Crystal & Space group & Case & Functional & Remark & Result \\
\hline
organosilicate glass (SiCOH) with CH2 as a quarter of its bridges (modelled as Si32C16O48H32) & - & one He atom, at one cell's bottleneck, in a ring of 7 Si, 1 C and 6 O atoms, centred 2.03 Å from the nearest atom of the undisturbed glass, closest contact He to O 2.25 Å & PBE0-D3(BJ) on r2SCAN+rVV10 geometries & not checked against measurements; the glass is a bond-switching model & permeation barrier (highest point on the lowest-barrier path through the glass, relative to the free gas) 0.32 eV; E_TS − E_min for diffusion (TS: highest point of the easiest path through the glass, min: lowest-energy site) 0.37 eV \\
a-InGaZnO4 & - & Zn atom (neighbours O at 1.97, 1.98, 2.11, 2.12 and 2.20 Å; nearest metal Zn at 2.83 Å), quenched sample no. 7, free of defects & DFT (r2SCAN) & not checked against measurements; a learned potential made the glass & Zn 1s binding energy shift without final-state effects, relative to the Zn average in the defect-free film -0.31 eV \\
a 4-atom Sn cluster on α-cristobalite SiO2(101) with 4.9 single silanols per nm² & - & lowest form found, unreacted with the surface & rev-vdW-DF2 & the same calculation in r2SCAN+rVV10 missed its lab check; may include a change of the surface itself & energy required to detach a single atom from the cluster onto the bare surface as an isolated adatom 2.99 eV \\
HfNi2Si2 & I4/mmm & (001) top surface, current along [100], single crystal with fully diffuse surfaces & r2SCAN + a Boltzmann size-effect model & not checked against measurements; its bulk resistivity comes from a calculation that missed its lab check & resistivity of a 5 nm wide square wire at 295 K 44.9 μΩ·cm; resistivity of a 10 nm wide square wire at 295 K 29.6 μΩ·cm; resistivity of a 20 nm wide square wire at 295 K 22.0 μΩ·cm \\
H-covered 4H-SiC(000-1) with bilayer steps & - & reaction SiH2(g) + H* → SiH3* (insertion in a surface bond) at a surface Si atom at a step's edge, 2.62 nm² cell & RPBE//r2SCAN+rVV10 & not checked against measurements & activation energy with respect to the adsorbed reactant 0.24 eV; E_a,rev 1.56 eV \\
gaseous Si(CF3)2 & - & name: bis(trifluoromethyl)silicon & ωB97M-V//ωB97X-D3(BJ) & - & Si 3p character of the orbital vacated on vertical ionization 45 %; Si 3s character of the orbital vacated on vertical ionization 23 %; F 2p character of the orbital vacated on vertical ionization 15 %; C 2p character of the orbital vacated on vertical ionization 8 %; proportion of the orbital losing an electron on vertical ionization that is not described by the free atoms' occupied shells 5 %; r.m.s. radius of the orbital that loses an electron on vertical ionisation 1.7 Å \\
interstitial H defect in the near-interface region of an Al2O3/4H-SiC(0001) stack & - & 2.0 Å into the amorphous Al2O3 from interface 1, the Si face, (0001), of 4H-SiC against Al2O3, bonded to 1 O at charge +1, bonded to 2 Al at charge -1, Fermi level at the VBM of 4H-SiC, against H2 molecules & DFT (r2SCAN) & one site in one model; not checked against measurements & formation energy (q = +1) -0.81 eV; formation energy (q = -1) 2.94 eV \\
triclinic ordered Hf0.5Zr0.5O2 & P-1 & interstitial tungsten atom, ordered alloy, at the chemical-potential limit that minimizes the defect formation energy, μ_W = 0 eV referenced to the element & r2SCAN with HSE06 band edges & a lower state may be missing; an unsure finite-size correction; not checked against measurements & E_form at the VBM (q = +6) -9.15 eV; E_form at the VBM (q = +5) -8.11 eV; E_form at the VBM (q = +4) -6.30 eV \\